cubic NbO (Pm-3m, No. 221), +1% [111] uniaxial strain
functional: HSE06
lowest q = 0 optical phonon frequency ν<sub>opt</sub> (minus sign if imaginary): 135.1 1/cm

rhombohedral Cd<sub>3</sub>SnS<sub>3</sub>Se (R3m, No. 160)
functional: LDA
remark: doubtful: it includes the strain energy of another functional's geometry
formation energy per atom: -0.5 eV atom⁻¹

monoclinic AuVO<sub>3</sub> (Cm, No. 8)
functional: PBEsol
ρ: 6.222 g/cm³
average nearest-neighbor distance: 1.752 angstrom
lattice parameter along the a axis: 12.34 angstrom
unit-cell parameter b: 3.491 angstrom
unit cell dimension c: 3.700 angstrom
interaxial angle β in the conventional cell: 97.82 deg

monoclinic MgAs<sub>2</sub>S<sub>6</sub> (C2/m, No. 12)
functional: PBEsol
bulk modulus K: 31 GPa